Computed values

1. Sr4LaFe4CrO15 in Cm, no. 8: r2SCAN ΔH_f -2.47 eV per atom
2. Ag24FeP23S24 in Cm, no. 8: r2SCAN total magnetic moment per atom 0.00 μ_B/atom